DFT results

Crystal & Symmetry & Case & Method & Remark & Result \\
\hline
formation of AlBr$_3$(g) from 1/2 Al$_2$Br$_6$(s) & - & molecular crystal in the P21/c structure, primitive cell of 2 formula units & rev-vdW-DF2 & this method missed its lab check on differences between like compounds; probably too high, as the crystal has no thermal expansion or disorder; a very soft mode may overstate the entropy and pressure & ΔS$_{sub}$(298 K, 1 bar) 173 J/(mol K) \\
cuprous oxide (Cu$_2$O) & Pn-3m, no. 224 & N replacing O ($\mathrm{N_{O}}$) & DFT-HSE06 & spin-orbit coupling matters here, and is left out; not checked against measurements & charge-state transition level (+/0) referenced to the VBM 0.18 eV; charge-state transition level (+/0) under the CBM 1.86 eV; charge-state transition level (0/−) referenced to the VBM 0.60 eV; charge-state transition level (0/−) under the CBM 1.43 eV \\
gaseous ZnMe(NEt2)⁺ & - & doublet, cation of: (diethylamido)(methyl)zinc & ωB97X-D3(BJ) & - & Hirshfeld atomic charge of Zn 0.59 e; Hirshfeld partial charge on the methyl (Me) ligand -0.10 e; stockholder (Hirshfeld) charge of the diethylamido ligand 0.51 e; Hirshfeld spin on Zn 0.04; Hirshfeld-partitioned spin population of the methyl fragment -0.01; net Hirshfeld spin of the N(C2H5)2 fragment 0.96 \\
a-InGaZnO$_4$ cooled at a rate of 270 × 10¹² K/s & - & Zn atom (bonded to 4 O; 3.67 Å from the defect) at an O vacancy holding one H (charge +1; as H on metal; the missing O was bonded to 2 In, 1 Ga and 1 Zn; nearest metals In at 2.0 Å, Zn at 2.2 Å, In at 2.8 Å, Ga at 3.3 Å and Ga at 3.5 Å) & DFT-r2SCAN & not checked against measurements; a learned potential made the glass; includes a lasting rearrangement of the glass; without the cell's charged background, about 0.2 eV higher per unit of positive charge; with the core hole its sign may differ & ΔE$_B$(Zn 1s, initial state) with respect to the pristine-film Zn average -0.04 eV; initial-state chemical shift of the Zn 1s XPS binding energy from the same atom's defect-free value 0.03 eV \\
dizirconium silicide (Zr$_2$Si) & I4/mcm, no. 140 & Zr interstitial ($\mathrm{Zr_{i}}$) & DFT-r2SCAN & not checked against measurements & effective formation energy at 300 °C and exact stoichiometry 6.29 eV \\
initially clean cubic TaN(100) after adsorption of 20.8 F atoms per nm² & - & 0.77 nm^2 surface supercell & r²SCAN+rVV10 & a rebuilt layer, which a real surface needn't reach; r2SCAN+rVV10's magnetism here may be an artefact; the slab may be too thin; the starting surface has a lower form & mean Bader atomic charge q$_B$ of added F bonded to 2 neighboring Ta, one or more of them over 0.6 Å higher than the F -0.77 e; mean F–Ta bond distance for added F coordinated to 2 Ta and lying more than 0.6 Å below at least one of them 2.085 Å \\
Si (Fd-3m) with Ge on 3.12% of the Si sites (1.5×10²¹ cm⁻³) & - & periodic array of neutral dopants, at the undoped r2SCAN lattice, site symmetry -43m & DFT-r2SCAN & not checked against measurements & mean NN distance d$_{NN}$ of Ge 2.393 Å; magnitude of the Ge off-centring from the lattice site 0.00 Å; mean radius R$_1$ of the replaced atom's first coordination shell in the dopant-free host 2.357 Å \\
non-crystalline In-Ga oxide of metal composition In:Ga = 1:5 & - & Ga atom (neighbours O at 1.80, 1.85 and 1.93 Å; H at 1.59 Å; nearest metal Ga at 2.72 Å; 1.59 Å from the defect) at an O vacancy holding one H (charge +1; as H on metal; the missing O was bonded to 3 Ga; nearest metals Ga at 1.8 Å, Ga at 2.2 Å, Ga at 2.3 Å, Ga at 2.8 Å and Ga at 3.4 Å) & LAK on r²SCAN geometries & such values missed their lab check; a learned potential made the glass & ⁷¹Ga C_Q -22.8 MHz; electric field gradient asymmetry parameter 0.69 \\